First-principles data

C₂₀H₁₁F₂NO₂ (P-1, No. 2)
functional: r2SCAN+rVV10
electric field gradient Vzz at N: -9.26 ×10²¹ V/m²
EFG asymmetry parameter η at the N site: 0.23
magnitude of the N quadrupole coupling constant: 4.57 MHz
maximum nitrogen nuclear quadrupole resonance (NQR) frequency: 3.69 MHz

AuInS2 (Pnma)
functional: r2SCAN+rVV10
Au–S nearest-neighbor distance: 2.29 angstrom
In–S nearest-neighbor distance: 2.52 angstrom